ordered Hf0.5Zr0.5O2 (Pc, No. 7), defect pair of magnesium incorporated on the hafnium sublattice and titanium incorporated on the hafnium sublattice, atomically ordered alloy, global-minimum geometry for each charge state q
functional: r2SCAN
remark: not checked against measurements
relaxation volume (charge state -2, electron reservoir at the VBM): -0.9 Å³
Ω_rel for q = -2 with EF at the conduction-band minimum: -5.0 Å³
sensitivity of the defect formation energy to biaxial tensile strain in the (001) plane, charge state -2, electron chemical potential at the VBM: 41 meV/%
first derivative of the defect formation energy with respect to tensile strain, [100] uniaxial stress, q = -2, Fermi level pinned at the top of the valence band: 34 meV/%

adsorbed SiCl4 on a NiSi(111) surface terminated by nickel and silicon and already carrying 1.9 acetylacetonate ligands per square nanometer, 1.54 nm² cell, acac: acetylacetonate
functional: RPBE//rev-vdW-DF2
remark: the same calculation in rev-vdW-DF2 missed its lab check on clean surfaces
chemisorption or physisorption energy (negative if bound): 0.28 eV

ordered In0.75Al0.25As (P-43m, No. 215), strontium incorporated on the aluminum sublattice, alloy with an ordered atomic arrangement
functional: DD-RSH-CAM
distance between Sr and its nearest neighbor As in the 0 charge state: 2.91 Å
off-center displacement of Sr (charge state 0): 0.62 Å
distance between Sr and its nearest neighbor As in the -1 charge state: 2.90 Å
off-center displacement of Sr (charge state -1): 0.43 Å

clean AlN(10-10), F atom (in F4Mo; bonded to Mo) of reacted MoF6 (split into F4Mo (on Al and N) and 2 × F (on Al)), surface coverage 1.08 nm⁻²
functional: PBEsol ΔSCF on r2SCAN+rVV10 geometries
remark: its lab check passed, but had no case like this; other products may be lower; less sure, as electrons probably drifted into a level that the hole pulls down
F 1s core-level binding energy (CLBE, from the surface's pre-adsorption vacuum level, aligned to one measured peak): 689.70 eV

adsorbed Ir(CO) on Ir(100)
functional: rev-vdW-DF2
remark: this method missed its lab check
formation energy (reference phases: Ir(s), CH4(g), H2O(g), H2(g)): 1.41 eV

wurtzite-type ZnO containing Sc at 12.5% of cation sites and charge-balancing cation vacancies at 6.25% of cation sites, zero stress, single Zn39Sc6O48 SQS, homogeneous polarization switching via the nonpolar h-BN-like phase
functional: LDA
switched charge density along c divided by two (Ps): 71.4 μC/cm2

the reaction Ti(N(CH3)2)4(g) + 2/3 Si3H8(g) → TiSi2(s) + 2 HN(CH3)2(g) + 2 CH3NCH2(g) + 8/3 H2(g)
functional: CCSD(T) with measured sublimation enthalpies and rev-vdW-DF2's formation energy of the solid
ΔrH(298 K): 1.51 eV

Al2Sc (Fd-3m, No. 227), substrate-free layer, 0.36 nm thick, parallel to the (110) plane, 3 atomic layers, Al-terminated on both sides, T = 300 K, transport along [1-10]
functional: PBEsol on rescaled r2SCAN geometries
remark: not checked against measurements
ballistic conductance per unit width at E − EF = -0.2 eV: 5.27 G₀/nm
ballistic conductance per unit width at E − EF = -0.1 eV: 5.26 G₀/nm
ballistic conductance per unit width at E − EF = +0.1 eV: 3.61 G₀/nm
ballistic conductance per unit width at E − EF = +0.2 eV: 3.03 G₀/nm

an In vacancy with added H near the interface of amorphous HfO2 on amorphous In2O3, 0.8 Å into the amorphous In2O3 from interface 1
functional: HISS
remark: one site in one model; a metastable level in HSE06; the glass itself may hold the carrier; involves a charge at which the stack's own anions bond to each other; the same calculation in HSE06 missed its lab check
(+2/+1) charge transition level above the VBM of amorphous In2O3: 2.31 eV

O vacancy close to the o-HfO2(100)/a-SiO2 heterointerface, 5.0 Å into the amorphous SiO2 from interface 1, total charge 0, reaction: Si-Si + H2O → Si-OH + H-Si
functional: r2SCAN
remark: one path at one site in one model; may include a change elsewhere in the stack; not checked against measurements
ETS relative to neutral site + H2O(g): 0.92 eV

hydroxylated (-111) surface of monoclinic HfO2 (2.3 terminal OH/nm², 2.3 bridging OH/nm², 2.3 H2O/nm²), Mg atom (in C5H5Mg; bonded to 5 C, and to 3 O of the surface) of the adsorbed product of the step O-H* + MgCp2 → O-Mg(C5H5)* + CpH, surface coverage 0.76 nm⁻²
functional: r2SCAN ΔSCF on r2SCAN+rVV10 geometries
remark: not checked against measurements; the product may have lower forms
core-level Mg 2p3/2 binding-energy shift relative to Mg bonded to 10 C in gaseous MgCp2: -1.70 eV
initial-state part of the Mg 2p3/2 shift (relative to Mg bonded to 10 C in gaseous MgCp2): -0.89 eV
final-state (screening) part of the Mg 2p3/2 shift (relative to Mg bonded to 10 C in gaseous MgCp2): -0.81 eV

Ta (Im-3m), randomly placed Ni atoms on Ta sites, 3.0 per 100 lattice sites
functional: PBEsol
minimum Ni–Ni nearest-neighbor distance: 2.87 Å
shortest Ni–Ta distance: 2.72 Å
minimum Ta–Ta nearest-neighbor distance: 2.75 Å

bare Mo(110), band of the Mo-C stretch of CH3 bonded to Mo and Si (mixed with the skeletal bend at Si bonded to three C and three Mo; symmetric Mo-Si stretch of Si bonded to three C and three Mo; one mode per cell) at the reacting site before the step Cl* + SiMe3* → SiMe3Cl (earlier: SiMe3Cl dissociates at its bond to Cl), 1.1 nm² cell
functional: r2SCAN+rVV10
remark: not checked against measurements
IIR per cell (E ⊥ surface): 5.2 km/mol

O-covered InP(110) at a coverage of 4.1 O atoms/nm², starting from the clean surface, removal of one surface atom as InO(g), simulation cell with a 1.47 nm² cross-section parallel to the surface
functional: HSE06//r2SCAN+rVV10
remark: not checked against measurements; a rebuilt layer, which a real surface needn't reach; an upper bound
minimum removal energy over the sites sampled, any ligands coming from the surface: 5.67 eV

amorphous In-Ga-Zn oxide (In:Ga:Zn = 3:2:1), O atom (neighbours Zn at 2.00 Å (which has 4 O), In at 2.08 Å (5 O), In at 2.23 Å (6 O), In at 2.27 Å (6 O)), defect-free, quenched sample 7
functional: r2SCAN ΔSCF
remark: not checked against measurements; a learned potential made the glass
O 1s BE shift vs. mean O BE of the defect-free film: 0.17 eV

Si4O5N2 on Si(001), Si dangling bond (backed by three Si, a centre of the Pb family) with added Br near the interface, 0.9 Å deep in Si, measured from interface 1
functional: r2SCAN
remark: one site in one model; the site was built around H, so may be tight; a lower structure may be missing; not checked against measurements
binding energy with respect to atomic Br (positive = exothermic binding), q = 0 → 0: 1.07 eV
E_bind (isolated Br atom reference, EF = E_VBM(Si), > 0 if bound): 1.07 eV
binding energy Eb with respect to a free Br atom (EF at Si mid-gap, Eb > 0 if bound): 1.07 eV
energy gained on binding a free bromine atom when the Fermi level lies at the conduction band minimum of silicon: 1.07 eV